- CrTa4NbC6 (P2/m): PET-OMat-S (machine-learned potential) lowest optical phonon at the zone centre (negative if imaginary) -49.00 cm⁻¹
- Ga2Pd9Hf (P4/mmm): HSE06 lowest optical phonon at the zone centre (negative if imaginary) 62.24 cm⁻¹
- CrInCs2Br6 (Fm-3m): PBEsol (remark: not the ground state) lowest optical phonon at the zone centre (negative if imaginary) 16.91 cm⁻¹
- UAs2O6 (P-3m1): PBEsol lowest optical phonon at the zone centre (negative if imaginary) -186.2 cm⁻¹, mean electronic relative permittivity 9.370, long-wavelength refractive index (mean over directions) 3.061
- PbRuLa (P4/nmm): PBEsol lowest optical phonon at the zone centre (negative if imaginary) 55.38 cm⁻¹
- Ir4Nb3HfCa2 (C222): MACE-MPA-0 (machine-learned potential) lowest optical phonon at the zone centre (negative if imaginary) 72.20 cm⁻¹
- Ta2Cr (I4/mmm): HSEsol+SOC lowest optical phonon at the zone centre (negative if imaginary) 126.2 cm⁻¹
- Al4Pt5Rh (P4/mmm): PBEsol lowest optical phonon at the zone centre (negative if imaginary) 40.44 cm⁻¹
- Au2Ba2STeF2 (P4mm): PET-MAD-S 1.6 (machine-learned potential) lowest optical phonon at the zone centre (negative if imaginary) -67.49 cm⁻¹
- In3AlP3Bi (Pm): PET-OMAD-S (machine-learned potential) lowest optical phonon at the zone centre (negative if imaginary) 24.86 cm⁻¹
- ZnPt6Fe (P4/mmm): MACE-MPA-0 (machine-learned potential) lowest optical phonon at the zone centre (negative if imaginary) 77.02 cm⁻¹
- SnRb2H5F (I4mm): PBEsol lowest optical phonon at the zone centre (negative if imaginary) 63.71 cm⁻¹
- Ga7As4Sb3 (R3): PBEsol lowest optical phonon at the zone centre (negative if imaginary) 64.37 cm⁻¹
- MgTa4C2As (P-6m2): HSE06 lowest optical phonon at the zone centre (negative if imaginary) 69.60 cm⁻¹
- Ga2FeCe (Cmcm): PBEsol lowest optical phonon at the zone centre (negative if imaginary) 55.19 cm⁻¹
- Al3Co3WTa (Pmm2): MACE-MPA-0 (machine-learned potential) lowest optical phonon at the zone centre (negative if imaginary) -26.71 cm⁻¹
- Nb4CO2N (P4/mmm): MACE-MPA-0 (machine-learned potential) (remark: doubtful: it relaxed to a cell whose proportions differ from the given one's by over 8%) lowest optical phonon at the zone centre (negative if imaginary) -147.5 cm⁻¹
- ZnRh4Zr2Sc (R-3m): PET-MAD-S 1.6 (machine-learned potential) lowest optical phonon at the zone centre (negative if imaginary) 71.59 cm⁻¹
- AlRuCo (I4mm): MACE-MPA-0 (machine-learned potential) lowest optical phonon at the zone centre (negative if imaginary) 146.5 cm⁻¹
- AlCuNi2 (P2/m): EAM (force field) (remark: doubtful: it relaxed to a cell whose proportions differ from the given one's by over 8%) lowest optical phonon at the zone centre (negative if imaginary) 95.14 cm⁻¹
- RbZrBr3 (P63/mmc): LDA lowest optical phonon at the zone centre (negative if imaginary) -33.85 cm⁻¹
- FeW4MoTa6 (Imm2): SevenNet-l3i5 (machine-learned potential) lowest optical phonon at the zone centre (negative if imaginary) 66.34 cm⁻¹
- Li3NbS3Se (R3m): PET-OMat-S (machine-learned potential) lowest optical phonon at the zone centre (negative if imaginary) 73.24 cm⁻¹
- Cu6MnTa (P4/mmm): r2SCAN lowest optical phonon at the zone centre (negative if imaginary) -65.67 cm⁻¹
- Tl4CuAg3Te8 (P-4): PET-OMat-S+D3(BJ) (machine-learned potential) lowest optical phonon at the zone centre (negative if imaginary) 21.25 cm⁻¹
- Au6TaMg (P4/mmm): SevenNet-0 (machine-learned potential) lowest optical phonon at the zone centre (negative if imaginary) 45.24 cm⁻¹
- IrC6N6H3 (P-31m): PET-OMat-S (machine-learned potential) lowest optical phonon at the zone centre (negative if imaginary) -759.9 cm⁻¹
- SnBiCu6 (P-6m2): PBEsol lowest optical phonon at the zone centre (negative if imaginary) 72.41 cm⁻¹
- ScSiO (R-3m): MACE-MPA-0 (machine-learned potential) lowest optical phonon at the zone centre (negative if imaginary) 128.5 cm⁻¹
- Zn4RhY (F-43m): MACE-MPA-0 (machine-learned potential) lowest optical phonon at the zone centre (negative if imaginary) 87.79 cm⁻¹
- Co3YPu4 (I4/mcm): SevenNet-0 (machine-learned potential) (remark: doubtful: it relaxed to a cell whose proportions differ from the given one's by over 8%) lowest optical phonon at the zone centre (negative if imaginary) -115.2 cm⁻¹
- NbRhNi2 (P4/mmm): HSE06 lowest optical phonon at the zone centre (negative if imaginary) 129.7 cm⁻¹